Calculations on ordered NbW₀.₅Mo₀.₅ (P2/m, #10) with LDA yield a density of states within about 0.4 eV of the Fermi level of 0.686 states/eV per atom.
With PBE, we obtain for a neutral O interstitial in alpha-Cs3Sb2Cl9 (P321) (28-atom cell, from the pure elements) (remark: doubtful) a defect formation energy of 0.5 eV.
With PET-OMAD-S (machine-learned potential), we obtain for the Vac_{Si}⁰ defect (next to 2 Ge, 3 Si and 5 W) in MoW₂Ge₂Si₄ (Cm, #8) (27-atom supercell, elemental reference states) a defect formation energy of 2.3 eV.
Calculations on the Sb_{Ge} defect in Ge₃N₄ (I4̄3d, #220) (site fraction 1/12) with PBE yield a lattice constant a of 6.960 Å, a mean distance from the doped site to its 4 nearest neighbours of 2.087 Å and a change in volume per atom of 3.802 %.
Calculations on CdGa4As4Se (R3m) with PBE+D3(BJ) (remark: doubtful: it includes the strain energy of another functional's geometry) yield an energy of formation of -0.3 eV per atom.
With PBE+D3(BJ), we obtain for a two-dimensional structure of NbNaCl₆ (P2₁/c, #14) (2 ML) an ionization potential of 7.6 eV.
Calculations on a (001) film of NbC (about 11 Å thick, with Ta for the outermost Nb) with PBEsol yield a density of states within about 0.2 eV of the Fermi level of 0.400 states/eV per atom.
With PBE, we obtain for the (110) surface of IrRhNiAl3 (P4mm) (4.2 Å film) a surface energy of 1.8 J/m².